First-principles data

1. near-interfacial oxygen vacancy in the HfO2/GaAs(110) system, 0.8 Å into the amorphous HfO2 from interface 1, the upper (110) face of GaAs against HfO2, at a site bonded to 1 Ga + 2 Hf: DFT-r2SCAN (remark: one site in one model; one charge is only metastable; a lower structure may be missing; the same calculation in HSE06 missed its lab check) thermodynamic charge transition level ε(+2/+1) referenced to the GaAs valence band maximum -0.41 eV, thermodynamic charge transition level ε(+2/0) referenced to the GaAs valence band maximum -0.45 eV